Simulation summary

## Heusler Ni$_{2}$NbSn, (111) face, no spin
r2SCAN results
E$_{vac}$ − E$_{F}$: 4.82 eV

## Ni$_{2}$HfSb (P6$_{3}$/mmc, #194), (10$\bar{1}$1) face, no spin
r2SCAN results
E$_{vac}$ − E$_{F}$: 4.04 eV

## D019 WIr3 (P63/mmc), (20-21) surface
r2SCAN results
E$_{vac}$ − E$_{F}$: 5.24 eV

## Mn$_{2}$Fe$_{5}$Al (R$\bar{3}$m, #166), (10$\bar{1}$1) face
r2SCAN results
E$_{vac}$ − E$_{F}$: 4.04 eV

## LiRhAl$_{2}$ (Fm$\bar{3}$m, #225), (110) face
r2SCAN results
E$_{vac}$ − E$_{F}$: 4.22 eV

## Sc$_{4}$PSe$_{3}$ (Cmmm, #65), (201) face
r2SCAN results
E$_{vac}$ − E$_{F}$: 3.07 eV

## TiMnFe$_{4}$ (F$\bar{4}$3m, #216), (100) face
r2SCAN results
E$_{vac}$ − E$_{F}$: 4.11 eV

## TiGe$_{2}$ (titanium digermanide) (Cmcm, #63), (021) face
r2SCAN results
E$_{vac}$ − E$_{F}$: 4.69 eV